{"formula": "ZrNiSi", "sg": "Pnma", "case": "geometry optimized at the r²SCAN level, axis convention b < a < c", "xc": "DFT-r2SCAN", "mean Fermi velocity [×10⁵ m/s]": 2.68}
{"formula": "otherwise bare Ge(001)-(2×1) strained −3.0% in plane", "case": "reaction Cl* + H* → HCl(g) (recombinative desorption) at neighbouring atoms of two dimers in one row (Ge-Cl and Ge-H), 2.41 nm² surface cell", "xc": "r2SCAN+rVV10", "Cl-H distance at the transition state (a bond that the reaction forms) [Å]": 1.43, "Ge-H distance at the transition state (a bond that the reaction breaks) [Å]": 2.05, "Ge-Cl distance at the transition state (a bond that the reaction breaks) [Å]": 2.60, "lower bound on the transition state's imaginary frequency [cm-1]": 63}
{"formula": "F_O defect in a-In-Ga-Zn-O with a cation ratio of In:Ga:Zn = 1:3:6", "case": "at an O site with original bond lengths of 1.82 and 1.90 Å (Ga–O) and 2.02 Å (Zn–O), E_F at the CBM, relative to ½F₂ and ½O₂", "xc": "DFT-HSE06", "remark": "a learned potential made the glass; not checked against measurements; one site in one model", "formation energy (charge +1) [eV]": -0.78}
{"formula": "β-Si3N4(0001) with 6.0 OH and 6.0 NH per nm²", "case": "C atom (in C8H25HfN4; bonded to 3 H and N; C-N 1.48 Å; one of 2 alike) of reacted Hf(NMe2)4 (turned into C8H25HfN4 (with H from the slab, on O)), coverage 0.67 per nm²", "xc": "HSE06 ΔSCF on r2SCAN+rVV10 geometries", "remark": "not checked against measurements; the surface is metastable, as it has a lower form; other products may be lower", "core-level C 1s binding-energy shift (relative to C bonded to 3 H and N in gaseous Hf(NMe2)4) [eV]": 0.60}
{"formula": "amorphous In-Zn oxide (In:Zn = 1:1)", "case": "O atom (neighbours In at 2.09 Å (which has 5 O), In at 2.19 Å (6 O), In at 2.28 Å (6 O), In at 2.34 Å (5 O); 2.37 Å from the defect) at an O vacancy (charge +2; the missing O was bonded to 3 In and 1 Zn; nearest metals Zn at 2.1 Å, In at 2.2 Å, In at 2.5 Å, In at 2.7 Å and Zn at 3.4 Å), 1 eV broadening, energy scale calibrated to ZnO's measured peak", "xc": "r2SCAN with half a core hole", "remark": "not checked against measurements; a learned potential made the glass", "peak cross-section of the O K-edge absorption (1st of 3 peaks) [Mb]": 1.22, "peak cross-section of the O K-edge absorption (2nd of 3 peaks) [Mb]": 0.86, "peak cross-section of the O K-edge absorption (3rd of 3 peaks) [Mb]": 0.46}
{"formula": "bare monoclinic HfO2(-111)", "case": "N atom (in C2H6N; bonded to 2 C, and to Hf of the surface) of the adsorbed product of the step HfCp(NMe2)3 → Hf(C5H5)(NMe2)2* + NMe2*, coverage 0.76 per nm²", "xc": "r2SCAN ΔSCF on r2SCAN+rVV10 geometries", "remark": "not checked against measurements; the product may have lower forms", "core-level N 1s binding-energy shift (relative to N bonded to 2 C and Hf in gaseous HfCp(NMe2)3) [eV]": -0.85, "initial-state part of the N 1s shift (relative to N bonded to 2 C and Hf in gaseous HfCp(NMe2)3) [eV]": 0.17, "final-state (screening) part of the N 1s shift (relative to N bonded to 2 C and Hf in gaseous HfCp(NMe2)3) [eV]": -1.02}
{"formula": "the gas-phase reaction Zn(acac)2(NH2Me) → Zn(acac)2 + MeNH2", "case": "acac: acetylacetonato", "xc": "ωB97M-V//PBE0-D3(BJ)", "remark": "not checked against measurements", "bond dissociation enthalpy at 298 K [kJ/mol]": 47.1, "Gibbs energy of reaction at 298 K and 1 bar [kJ/mol]": 6, "Gibbs energy of reaction at 500 K and 1 bar [kJ/mol]": -24, "Gibbs energy of reaction at 700 K and 1 bar [kJ/mol]": -53}
{"formula": "6.25 cat.% Gd + 6.25 cat.% Sc co-doped tetragonal Hf₀.₅Zr₀.₅O₂ (P42/nmc) with compensating O vacancies on 3.12% of O sites", "case": "unstressed, disorder represented by a single Hf₁₄Zr₁₄Gd₂Sc₂O₆₂ quasirandom cell", "xc": "r2SCAN+rVV10", "remark": "the tetragonal cell is distorted, and is tetragonal only on average", "density [g/cm³]": 8.039, "effective polar phonon frequency [cm-1]": 237}
{"formula": "H₃PO₄-assisted hydrolysis of the Si-Br bond of Si(SiH₃)₃-Br (cluster model of halogen-etched Si) in water", "case": "with 3 extra explicit water molecules and 1 M etchant, via an associative route", "xc": "ωB97M-V/C-PCM//B3LYP-D4", "remark": "this method missed its lab check; the change with temperature is unreliable; rough, as its top isn't a saddle", "log10 of the Eyring rate per bond in s⁻¹ (80 °C, 1 mol/L of etchant)": 4.6, "log10 of the Eyring rate per bond in s⁻¹ (160 °C, 1 mol/L of etchant)": 4.4}
{"formula": "gas-phase reaction MoO2Cl2(C2H4) → MoO2Cl2 + C2H4", "xc": "ωB97M(2)//PBE0-D3(BJ)", "remark": "this method missed its lab check; a ligand is only loosely held", "bond dissociation enthalpy at 298 K [kJ/mol]": 10.6}
{"formula": "4H-carborundum", "case": "Sb substitutional on Si, site 2b, first coordination shell 4 × C, average site–C distance 1.89 Å", "xc": "DD-RSH-CAM", "remark": "a further charge may be stable; this method missed its lab check", "highest stable charge [e]": 1, "lowest stable charge [e]": 0.00}
{"formula": "a-InGaZnO (In:Ga:Zn = 5:1:6)", "case": "O vacancy holding one H (charge 0; as H on metal; the missing O was bonded to 1 In and 3 Zn; nearest metals Zn at 1.9 Å, Zn at 2.0 Å, In at 2.2 Å, Zn at 2.2 Å and Zn at 3.1 Å)", "xc": "DFT-HSE06", "remark": "not checked against measurements; a learned potential made the glass; it may ionize in a larger cell", "energy relative to the mean of the two neighbouring charge states (positive if this form is never stable) [eV]": 1.02}